formula & case & functional & remark & core-level O 1s binding-energy shift (relative to its element's mean in the defect-free film) [eV] \\
\hline
amorphous form of InGaZnO$_{4}$ & O atom (of a hydroxyl; neighbours Ga at 1.88 Å (which has 4 O), Zn at 2.27 Å (5 O); H at 0.983 Å; 0.98 Å from the defect) at interstitial H (charge -1; as a hydroxyl; nearest metals Zn at 2.2 Å, Ga at 2.4 Å, Ga at 2.6 Å, In at 2.7 Å and Ga at 3.1 Å) & HSE06 ΔSCF on r2SCAN geometries & a learned potential made the glass; the structure isn't a minimum in HSE06; metals trap two of the electrons, and in HSE06 such forms are almost never as stable as charge +1; includes a lasting rearrangement of the glass; without the cell's charged background, about 0.2 eV higher per unit of positive charge & 1.20 \\